{"compound": "(100)-oriented GeSi5 surface", "space_group": "Imm2, No. 44", "system": "7.7 Å film, hydrogen-capped", "method": "HSEsol", "calculated direct band gap [eV]": 1.841}
{"compound": "1T-TaS2", "space_group": "P-3m1, No. 164", "system": "two-dimensional structure, 1 layer", "method": "LDA", "mean density of states in a window of roughly ±0.2 eV centred on E_F [states/eV per atom]": 0.472}